Q: What does r2SCAN+rVV10 give for a Ga atom (in C2H6GaO; bonded to O and C, and to 2 O of the surface) of the adsorbed product of the step O-GaEt2* + H2O → O-GaEt(OH)* + C2H6 (earlier: GaEt3 binds at O-H and loses Et as C2H6) on OH-covered β-Ga2O3(010) (terminal hydroxyl density 5.8 nm⁻², bridging hydroxyl density 5.8 nm⁻²) (areal coverage of 0.73 per square nanometer) (remark: the product may have lower forms)?
A: The gallium–oxygen bond length is 1.92 Å, the gallium–carbon bond length is 1.95 Å, the min. Ga-O bond length (to surface) is 1.85 Å, the d_max(Ga–O) to the surface is 1.96 Å and the z − z(top heavy atom of the adsorbate-free surface) is -0.1 Å.